Calculated properties

compound; space group; case; theory; remark; result
Si (elemental silicon); -; O on a lattice site, charge +1, C2v symmetry, local vibrational mode: the highest of 2, an asymmetric Si-O-Si stretch; DFT-r2SCAN; -; "harmonic vibrational wavenumber 798 cm^-1; harmonic mode frequency ω (64-site supercell, Brillouin zone sampled at one point) 778 cm^-1; harmonic LVM frequency with the defect's ¹⁶O replaced by ¹⁸O 763 cm^-1"
amorphous SiO2 with 4.1 OH per nm²; -; "band of the antisymmetric Si-O stretch of O bonded to two Si (the lower in wavenumber of 2 such; one mode per cell) at the reacting site after the step O-H* + O-SiCl3* → (O)2SiCl2* + HCl (earlier: SiCl4 binds at O-H and loses Cl as HCl), 1.5 nm² cell"; r2SCAN+rVV10; "such values missed their lab check in r2SCAN+rVV10; one small patch, and a learned potential made the glass; the product may have lower forms"; "ω_harm 976 cm^-1; harmonic wavenumber with deuterium substituted for hydrogen 972 cm^-1"
monoclinic hafnium dioxide; -; Hf vacancy paired with the H interstitial, charge -1, at a 3-fold site of O, C1 symmetry, local vibrational mode: the 2nd highest of 3, shared by the defect's O and H; PBEsol at r2SCAN's lattice; "its lab check passed, but had no case like this; the structure may be metastable in r2SCAN; the structure changed as it relaxed"; harmonic vibrational wavenumber 898 cm^-1
hydroxylated alpha-Al₂O₃ (0001) carrying 15.3 × 10¹⁴ bridging OH/cm²; -; "band of the O-H stretch of hydrogen-bonded OH bonded to two Al (the higher in wavenumber of 2 such; one mode per cell) at the reacting site after the step O-H* + Hf(MeCp)2Me(OMe) → O-Hf(MeCp)2(OMe)* + CH4, 1.4 nm² supercell"; DFT-PBEsol; "such values missed their lab check in r2SCAN+rVV10; the product may have lower forms"; ω_harm 3519 cm^-1
InP (indium(III) phosphide); -; Be-for-In substitution paired with the H interstitial, charge 0, C3v symmetry, local vibrational mode: the highest of 7 found about its light atoms, mainly a stretch of P-H; PBEsol at r2SCAN's lattice; further local modes may be missing; harmonic mode frequency ω (64-site supercell, Brillouin zone sampled at one point) 2206 cm^-1
beta-Si3N4; P63/m; C on Si's site next to interstitial H, charge -1, Cs symmetry, local vibrational mode: the 3rd highest of 4 found about its light atoms, a bend or wag of H across its bond to C; DFT-r2SCAN; the defect has a further local mode, which wasn't calculated; "harmonic vibrational wavenumber 1400 cm^-1; harmonic wavenumber ν̃ with the defect's carbon-12 atom replaced by carbon-13 1399 cm^-1"
4H-carborundum; -; Cl-for-C substitution paired with the H interstitial, 4H polytype, charge +2, Cs symmetry, local vibrational mode: the highest of 3, mainly a stretch of Si-H; PBEsol at r2SCAN's lattice; the structure may be metastable in r2SCAN; harmonic vibrational wavenumber 2182 cm^-1
HfSiO4; I41/amd; P on Si's site next to interstitial H, charge 0, Cs symmetry, local vibrational mode: the 5th highest of 6, in a phonon gap; DFT-r2SCAN; its lab check passed, but had no case like this; "harmonic vibrational wavenumber 833 cm^-1; harmonic wavenumber with deuterium substituted for the hydrogen atom of the defect 781 cm^-1"
Ge(100)-(2×1) with 0.5 ML OH and 0.5 ML H (one of each on every dimer, OH all on one side of the row); -; band of the symmetric C-H stretch of CH2 bonded to C and N (2 modes per cell) at the reacting site after the step O-H* + Hf(NEtMe)4 → O-Hf(NEtMe)3* + HNEtMe, 1.3 nm² supercell; DFT-PBEsol; the product may have lower forms; mean harmonic wavenumber weighted by IR intensity 2847 cm^-1
InGaZnO4; P2/m; Al on Ga's site, Ga and Zn ordered in rows, charge 0, Cs symmetry, local vibrational mode: the only one, mainly a stretch of O-Al; RPBE at r2SCAN's lattice; "its lab check passed, but had no case like this; may lie within the host's longitudinal optical band"; harmonic vibrational wavenumber 713 cm^-1
GaN (gallium(III) nitride); -; F interstitial, charge -1, C3v symmetry, local vibrational mode: the 4th highest of 4 found about its light atoms, in a phonon gap; DFT-r2SCAN; "its lab check passed, but had no case like this; further local modes may be missing"; harmonic vibrational wavenumber 388 cm^-1
molybdenite (molybdenum(IV) sulfide); P6₃/mmc; O-for-S substitution paired with a Ta-for-Mo substitution, 2H polytype, at the measured lattice, charge -1, Cs symmetry, local vibrational mode: the highest of 3; DFT-HSE06; -; harmonic vibrational wavenumber 562 cm^-1
gaseous AsH2I⁺; -; doublet, cation of: iodoarsine; ωB97X-D3(BJ); the ion may have a lower form; "ω_1 (harmonic, 6 modes in ascending order) 303 cm^-1; ω_2 (harmonic, 6 modes in ascending order) 512 cm^-1; ω_3 (harmonic, 6 modes in ascending order) 608 cm^-1; ω_4 (harmonic, 6 modes in ascending order) 937 cm^-1; ω_5 (harmonic, 6 modes in ascending order) 2307 cm^-1; ω_6 (harmonic, 6 modes in ascending order) 2347 cm^-1"
gaseous GeH2Br; -; name: bromogermyl radical; ωB97X-D3(BJ); -; "ω_1 (harmonic, 6 modes in ascending order) 319 cm^-1; ω_2 (harmonic, 6 modes in ascending order) 581 cm^-1; ω_3 (harmonic, 6 modes in ascending order) 659 cm^-1; ω_4 (harmonic, 6 modes in ascending order) 846 cm^-1; ω_5 (harmonic, 6 modes in ascending order) 2113 cm^-1; ω_6 (harmonic, 6 modes in ascending order) 2151 cm^-1"
H-terminated Si₀.₅Ge₀.₅(100)-(2×1) (one H per dimer atom); -; "band of the rock of CH3 bonded to N (mixed with the antisymmetric deformation of CH3 bonded to N; the highest in wavenumber of 3 such; 3 modes per cell) at the reacting site after the step Si-H* + Hf(NMe2)4 → Si-Hf(NMe2)3* + HNMe2, 1.2 nm² supercell"; DFT-PBEsol; "one random arrangement of the alloy; the product may have lower forms"; mean harmonic wavenumber weighted by IR intensity 1243 cm^-1
sinoite (disilicon dinitride oxide); -; H interstitial, charge +1, C1 symmetry, local vibrational mode: the only one, mainly a stretch of N-H; DFT-r2SCAN; -; "harmonic vibrational wavenumber 3256 cm^-1; harmonic wavenumber with deuterium substituted for the hydrogen atom of the defect 2375 cm^-1; harmonic LVM frequency for ¹⁵N instead of ¹⁴N at one nitrogen located 1.04 Å from the defect hydrogen 3249 cm^-1"